Computed values

PBEsol gives Cr₂CdC in No. 8 (FM configuration) a volume per atom of 12.0 Å3/atom.
HSE06 gives CaLa₃Rh₂Si₂ in No. 1 a mean density of states in a window of roughly ±0.4 eV centred on EF of 0.533 states/eV per atom.
r2SCAN predicts that In₃Ga₂N₂As₃ in No. 8 has an average N-site bond length (4 nearest neighbors) of 2.169 angstrom.
SevenNet-0 (machine-learned potential) predicts that Al₃Se₃S in No. 166 has a Hill-averaged shear modulus GH of 26.75 GPa, a modulus of elasticity (Hill average) of 71.10 GPa, an elastic stiffness constant C11 of 108.7 GPa, an elastic stiffness constant C12 of 47.76 GPa, an elastic stiffness constant C13 of 46.56 GPa and an elastic stiffness constant C33 of 126.7 GPa.
optB88-vdW gives cotunnite HfO₂ in No. 62 ([010] axis strained uniaxially by -1%) a computed minimum direct band gap of 3.311 eV. In the lab, unstrained HfO2 (phase not stated) shows a smallest direct gap of 5.9 eV.
r²SCAN+D3(BJ) gives GaSeS in No. 2 (remark: doubtful) a hole effective mass (harmonic mean over directions) of 1.060 m_e.
HSE06 gives Ge4SeS3 in P1 (remark: doubtful: it includes the strain energy of another functional's geometry) an E_f of -0.16 eV/atom.
PBEsol predicts that ordered Ga₀.₄Al₀.₆As₀.₈Sb₀.₂ in No. 44 has a hole effective mass (harmonic mean over directions) of 0.159 m_e, a Hill-averaged shear modulus GH of 37.73 GPa, a modulus of elasticity (Hill average) of 95.21 GPa, a ν_VRH of 0.262 and a HV (empirical estimate) of 5.697 GPa.
PBEsol gives rocksalt NaF (+0.8% isotropic strain within the (001) plane) an electron effective mass m* of 0.56 m_e.
r2SCAN predicts that BeMnS₂ in No. 122 (external pressure of 1.5 GPa) has a photon energy at which the absorption coefficient reaches 10 μm⁻¹ of 3.023 eV, a reflectivity R(λ = 589 nm) of 20.43 %, a refractive index n (λ = 589 nm) of 2.650, an extinction coefficient at 589 nm of 0.000, a refractive index n (λ = 193 nm) of 2.398 and an extinction coefficient at 193 nm of 1.335.
OFR2 predicts that Pd₂PtNiSi₄ in No. 38 (remark: doubtful: it includes the strain energy of another functional's geometry) has an E_f of -0.46 eV/atom.
PET-MAD-S 1.6 (machine-learned potential) predicts that Sr₂TaNO₃ in No. 71 (external pressure of 6 GPa) has a volume per atom of 14.1 Å3/atom.
r2SCAN predicts that Ba₂CoB₂O₆ in No. 166 (+1.2% isotropic strain within the (0001) plane) (remark: doubtful: the average over energy may be far from the value at the Fermi level itself, and can even change the other way) has a mean density of states in a window of roughly ±0.4 eV centred on EF of 0.251 states/eV per atom.
vdW-DF2 predicts that MnFe5Ni2 in Pmmm has a net magnetic moment μ of 2.14 μB per atom.
optB88-vdW predicts that MgHg2Te3 in P-3m1 (on the lattice of CdHg2Te3) has a mean density of states in a window of roughly ±0.2 eV centred on EF of 0.566 states/eV per atom.
r²SCAN+D3(BJ) gives NbWS4 in R3m a mean density of states in a window of roughly ±0.2 eV centred on EF of 0.434 states/eV per atom.
evGW0@PBEsol predicts that Ba3SSe2 in P-3m1 has a computed bandgap energy of 3.49 eV.
r2SCAN predicts that NbZr5N5 in C2/m has an E_f of -1.68 eV/atom.
PBEsol gives Li₂CoCrO₄ in No. 12 ([001] axis strained uniaxially by +0.5%) a computed bandgap energy of 0.66 eV.
BLYP gives TaNb₅N₆ in No. 38 a mean density of states in a window of roughly ±0.4 eV centred on EF of 0.154 states/eV per atom.
vdW-DF2 predicts that Au₉AgIn₂ in No. 139 (I4/mmm ordering, 56% unlike pairs) has a mean density of states in a window of roughly ±0.4 eV centred on EF of 0.329 states/eV per atom.
LDA gives CsMg4PAs2 in P4/mmm a bulk elastic modulus of 33 GPa.
r2SCAN predicts that Hf2Ni4ZnGa in P-3m1 (-0.8% uniaxial strain along [1-100]) has a cell length a of 4.016 angstrom, a c-axis length of 7.965 angstrom, a ρ of 10.79 g/cm3, a mean nearest-neighbor separation of 2.476 angstrom, a minimum first-shell distance around Ga of 2.417 angstrom and a longest Ga–X distance (X = first-shell neighbor) of 2.430 angstrom.
LDA predicts that RbCuCoTe2 in I-4m2 has a net magnetic moment μ of 0.46 μB per atom.